First-principles data

Crystal, Space group, Case, expt., Theory, Remark, Result
tetragonal CsAgCl₂, -, "(001) surface plane, 9.7 Å film", -, DFT-PBEsol, -, electron affinity χ 2.82 eV
HfRu₂FeC, No. 123, -, -, PBEsol+DMFT, -, long-time d-shell moment in the paramagnet (maximum over sites) 0.514 Bohr magnetons; largest instantaneous d-shell magnetic moment 1.816 Bohr magnetons
MgPb₃Se₂Te₂, No. 160, "neutral Pb-on-Te antisite (next to 6 Pb), 32-atom cell, from the pure elements", -, DFT-PBEsol, -, formation enthalpy 2.35 eV
Mg2VI6, P-31m, "sheet, 1 layer", -, HSE12, -, electron affinity χ 2.34 eV
In₃Te₄, No. 166, "In-site Sb (site 1 of 2), 1 in 12", -, DFT (LDA), doubtful: it includes the strain energy of another functional's geometry, substitutional energy 0.64 eV
V₂Ti₂O₇, No. 2, -, -, MACE-MPA-0 (machine-learned potential), -, lowest zone-center optical phonon frequency (negative if imaginary) 80.09 1/cm
ZnN6, C2, -, "ZnN6 (phase not stated): formation enthalpy 52 kcal/mol, or 0.322 eV/atom (298.15 K)", DFT-r2SCAN, -, formation enthalpy 0.40 eV/atom
B2 DyCd, -, "(110) surface plane, 5.3 Å film", -, DFT-PBEsol, -, spin polarization around the Fermi energy -74.41 %; maximum local spin moment 4.540 Bohr magnetons